{"formula": "Ge1 O4 Zr1", "sg": "P-421m", "xc": "DFT-PBE", "formation energy [eV/atom]": -2.4}